Calculated properties

Compound & Space group & System & Theory & Remark & Result & experiment \\
\hline
Cd4ZnS4Se & Imm2, No. 44 & - & HSE03+SOC & - & computed minimum vertical band gap 1.732 eV & - \\
hexagonal InGaO3 & P63/mmc, No. 194 & substitutional Gd impurity at the In site, sublattice concentration 1/6 & DD-PBE0 & - & computed width of the largest electronic gap close to E_F 4.064 eV; computed ε(lowest unoccupied) − ε(highest occupied) 4.064 eV; total magnetic moment per cell 7 Bohr magnetons; largest atomic spin magnetic moment 6.928 Bohr magnetons & undoped InGaO3 (β-Ga2O3 type, C2/m): band gap = 3.3 eV (approximate) \\
TiRu2Al & P4/mmm, No. 123 & (110) surface, 6.4 Å thick layer & r2SCAN meta-GGA & - & ⟨d_NN⟩ 2.565 Å; film thickness (nucleus to nucleus) 4.292 Å; min. internuclear distance 2.531 Å & - \\
stannite-type Cu2HgSnSe4 & - & substitutional Pb impurity at the Cu site, sublattice concentration 1/8 & DFT (PBEsol) & - & substitutional energy 0.79 eV & - \\
MgCd2Zn5O8 & Pm & - & DFT (PBEsol) & - & computed energy gap 0.43 eV & - \\
SnSb4Se7 & P-3m1, No. 164 & substitutional Ge impurity at the Sn site, sublattice concentration 1/4 & PBE0 & doubtful & computed width of the largest electronic gap close to E_F 0.894 eV; computed ε(lowest unoccupied) − ε(highest occupied) 0.894 eV & - \\
RuFeIr6 & P4/mmm, No. 123 & substitutional Ni impurity at the Fe site, sublattice concentration 1/4 & DFT (PBEsol) & doubtful: the cells may be in different spin or electronic states, so their differences needn't come from the stated change & spin polarization ratio near the Fermi energy -0.42 %; total magnetic moment per cell 3.317 Bohr magnetons & - \\
WCoRh7 & Fmm2, No. 42 & - & r2SCAN meta-GGA & - & atomic volume 13.7 A^3/atom & - \\
Sr2IrPt3Ga4 & P-4m2, No. 115 & neutral vacant Ga site (site 3 of 3), 30-atom supercell & DFT (PBEsol) & doubtful: it relaxed to a cell whose proportions differ from the given one's by over 8% & D(E) averaged from about 0.4 eV below to about 0.4 eV above E_F 0.396 states/eV per atom & - \\
Mn6In3GaAl2 & Cm & - & DFT (PBEsol) & - & D(E) averaged from about 0.4 eV below to about 0.4 eV above E_F 0.600 states/eV per atom; spin polarization ratio near the Fermi energy -35.87 %; largest atomic spin magnetic moment 2.629 Bohr magnetons; E_mix (ref. Mn3Ga2Al and Mn3In2Al, both Cmmm) 19.39 meV/atom & - \\
Sc3Zn4Al2 & C2/m, No. 12 & (010) surface, 8.6 Å thick layer & BEEF-vdW & doubtful: it includes the strain energy of another functional's geometry & surface formation energy 1.44 J/m2 & - \\
Y2Ni3 & Cmce, No. 64 & (110) surface, 8.8 Å thick layer & HSE12s & - & computed energy gap 0.00 eV & - \\
Nb & - & slab model of the (001) surface, thickness of about 14 Å, with substitution of the outermost Nb by Mo & DFT-LDA & - & D(E) averaged from about 0.2 eV below to about 0.2 eV above E_F 0.816 states/eV per atom & - \\
CaAuGa & - & slab model of the (100) surface, around 8 Å in thickness, indices relative to the ordered structure's axes, outermost Ca exchanged for Ba & r2SCAN meta-GGA & - & D(E) averaged from about 0.2 eV below to about 0.2 eV above E_F 0.513 states/eV per atom & - \\
WMo2ReSe8 & Pm, No. 6 & two-dimensional structure, thickness 1 layer & rVV10 & - & D(E) averaged from about 0.2 eV below to about 0.2 eV above E_F 0.558 states/eV per atom & - \\
Ga6Te4SeS & Cm, No. 8 & - & r²SCAN+D3(BJ) & - & conduction-band effective mass 0.32 m_0 & - \\